DFT results

Compound, System, Method, Remark, Lower limit of log10 of the uptake rate on Cu(111) over that on SiOCH (150 °C), Lower limit of log10 of the uptake rate on Cu(111) over that on SiOCH (250 °C), Lower limit of log10 of the uptake rate on Cu(111) over that on SiOCH (350 °C), Upper limit of log10 of the uptake rate on Cu(111) over that on SiOCH (150 °C), Upper limit of log10 of the uptake rate on Cu(111) over that on SiOCH (250 °C), Upper limit of log10 of the uptake rate on Cu(111) over that on SiOCH (350 °C)
"bare Cu(111) versus methylated amorphous SiO2 (a model of SiOCH), with 2.8 Si-CH3 and 1.4 OH per nm²", "initial uptake of bis(ethylcyclopentadienyl)ruthenium after the inhibitor (tert-butyl)(dimethylamino)dimethylsilane (100 Pa; a full layer wherever it stays), precursor at 10 Pa", transition-state theory on optB88-vdW//r²SCAN+rVV10 (no better than guessing on published processes), "r2SCAN+rVV10 missed its lab check on sticking probabilities; first steps on ideal surfaces, not a film's selectivity; one patch of a glass that a learned potential made; the limits are for a further step that takes 1 s or no time; the slab may have a lower form; this approach missed its lab check on selectivity; uptake on Cu(111) may be too high; uptake on SiOCH may be too high", 19.5, 14.8, 11.8, 24.5, 18.1, 14.6